crystal & space group & system & method & μe (AMSET, 600 K) [cm² V⁻¹ s⁻¹] & second-best-axis μn at 600 K computed with AMSET [cm² V⁻¹ s⁻¹] & fraction of electron scattering due to polar phonons in the pure crystal at 600 K [%] & 1/τ_POP (electrons, pure crystal, 600 K) [per ps] & electron mobility calculated with AMSET at 600 K for a carrier concentration of 10²¹ cm⁻³ [cm² V⁻¹ s⁻¹] & AMSET electrical conductivity σ for n-type doping of 10²¹ cm⁻³ at 600 K [S/cm] \\
\hline
rhombohedral NiO3Zn & No. 148 & temperature: 600, bands: hse06, carriers: electrons, doping: 21 & AMSET (r²SCAN's bands fitted to HSE06's, with spin-orbit coupling) & 3 & 2 & 90 & 180.1 & 6 & 888 \\